Y2Sc2Ge2N [I4/mmm, no. 139]; SOGGA; DOS within ~0.2 eV of E_F: 0.796 states/eV per atom
Y2Ni2Sn [P4/mbm], (100) surface, 3.6 Å film; WC; DOS within ~0.2 eV of E_F: 0.838 states/eV per atom
SrCa2Au3 [P4/mmm, no. 123]; GGA-PBEsol; DOS within ~0.2 eV of E_F: 0.646 states/eV per atom; G_H: 22.58 GPa; Young's modulus E in the Hill approximation: 59.42 GPa; elastic tensor component C11: 79.46 GPa; elastic tensor component C12: 39.20 GPa; elastic tensor component C13: 42.46 GPa
TaNb2Mo3 [P4/mmm, no. 123], (101) surface plane, film 6.1 angstroms in thickness; HSE; DOS within ~0.2 eV of E_F: 0.605 states/eV per atom
YGa4 [Imma], (100) surface, 8.8 Å film; rMS-RPBEl (remark: doubtful); DOS within ~0.2 eV of E_F: 0.397 states/eV per atom
TiPd4 [I4/m, no. 87], (110) surface plane, film 8.7 angstroms in thickness; vdW-DF-cx; DOS within ~0.2 eV of E_F: 0.742 states/eV per atom
Pd3AuZn [C2/c]; SG4; DOS within ~0.2 eV of E_F: 0.513 states/eV per atom
NbW [Amm2, no. 38]; rev-vdW-DF2 (remark: doubtful); DOS within ~0.2 eV of E_F: 0.673 states/eV per atom
Ta2W5 [R-3m, no. 166], (0001) surface plane, film 19.3 angstroms in thickness; GGA-PBEsol; DOS within ~0.2 eV of E_F: 0.626 states/eV per atom
Ir3Zn [P-6m2], (11-20) surface, 6.8 Å film; LDA; DOS within ~0.2 eV of E_F: 1.354 states/eV per atom
RuFe2Al3 [P4/mmm, no. 123], (110) surface plane, film 6.2 angstroms in thickness; HSE; DOS within ~0.2 eV of E_F: 0.263 states/eV per atom; degree of spin polarisation around E_F: 17.26 %; largest on-site spin moment: 2.907 μB
Pd3In [P63/mmc, no. 194], (0001) surface plane, film 9.1 angstroms in thickness; r²SCAN+SOC (remark: doubtful); DOS within ~0.2 eV of E_F: 0.851 states/eV per atom
Au7Ag2 [P-31m, no. 162]; LDA; DOS within ~0.2 eV of E_F: 0.259 states/eV per atom
Ti5Rh4Pd [P4/mmm, no. 123], (110) surface plane, film 8.2 angstroms in thickness; GGA-PBEsol; DOS within ~0.2 eV of E_F: 0.992 states/eV per atom
MnFe3Co3 [R3m, no. 160], (11-20) surface plane, film 3.7 angstroms in thickness; r²SCAN; DOS within ~0.2 eV of E_F: 0.612 states/eV per atom; degree of spin polarisation around E_F: -66.96 %; largest on-site spin moment: 4.117 μB
EuPtGe [P213, no. 198], (001) surface plane, film 12.9 angstroms in thickness; GGA-PBEsol; DOS within ~0.2 eV of E_F: 2.247 states/eV per atom; degree of spin polarisation around E_F: 79.90 %; largest on-site spin moment: 6.800 μB
Ag8Cu [P-31m, no. 162], (0001) surface plane, film 13.9 angstroms in thickness; HSE03; DOS within ~0.2 eV of E_F: 0.288 states/eV per atom
AuNiBi2 [P-3m1, no. 164], (10-10) surface plane, film 11.3 angstroms in thickness; GGA-PBEsol; DOS within ~0.2 eV of E_F: 0.494 states/eV per atom
NiSn, (11-20)-oriented film, ~14 Å thick; r²SCAN; DOS within ~0.2 eV of E_F: 0.523 states/eV per atom
RhPd, (0001) film, about 9 Å thick ({0001} on the underlying hexagonal axes), with Au for the outermost Pd; HSE; DOS within ~0.2 eV of E_F: 0.639 states/eV per atom
Pd2InAl [P4/mmm], (110) surface, 17.3 Å film; GGA-PBEsol; DOS within ~0.2 eV of E_F: 0.342 states/eV per atom
Mg2PtSn [P63/mmc, no. 194], (0001) surface plane, film 4.2 angstroms in thickness; HSE (remark: doubtful); DOS within ~0.2 eV of E_F: 0.307 states/eV per atom
HfTi5In6 [Immm, no. 71], (001) surface plane, film 6.3 angstroms in thickness; HSE; DOS within ~0.2 eV of E_F: 0.977 states/eV per atom
Mg3PdCu [Cmcm], (100) surface, 6.7 Å film; r²SCAN (remark: doubtful); DOS within ~0.2 eV of E_F: 0.361 states/eV per atom